Calculated properties

According to LDA, wurtzite GaN with 8.33% Ca and 8.33% Hf on the cation sublattice ((0001) film at 0% biaxial strain, one quasi-random Ga40Ca4Hf4N48 cell, uniform polarization reversal through the layered hexagonal structure) (remark: the same calculation in r2SCAN+rVV10 missed its lab check; real films switch at far lower fields) has an intrinsic coercive field from the path's steepest slope (forward) of 35.1 MV/cm and an intrinsic coercive field from the path's steepest slope (backward) of 34.0 MV/cm.
At the r2SCAN+rVV10 level, Pca2₁ ZrO₂ ((101) film at -2% biaxial strain, uniform polarization reversal with oxygen crossing the cation planes, through Pbcm) (remark: this method missed its lab check; real films switch at far lower fields) shows an intrinsic coercive field from the path's steepest slope (forward) of 12.0 MV/cm and an intrinsic coercive field from the path's steepest slope (backward) of 12.0 MV/cm.